Simulation summary

According to DFT-HSE06, AgIn2AsS2 (space group I-4m2) has a ΔE<sub>f</sub> of -0.47 eV/atom.
According to CHGNet 0.3.0 (machine-learned potential), orthorhombic TiMoGe<sub>2</sub>Si<sub>2</sub> (space group Amm2, #38) (+1% [001] uniaxial strain) has a strain energy of 0.771 meV per atom and a uniaxial tensile stress (negative in compression) of 1.548 GPa.
At the DD-r²SCANH level, orthorhombic BaClBr (space group Pnma, #62) shows a calculated minimum direct band gap of 7.696 eV.
According to r²SCAN+SOC, SrCu4P2 (space group R-3m) has a near-Fermi-level density of states (DOS, window half-width ≈ 0.2 eV) of 0.202 states/eV per atom.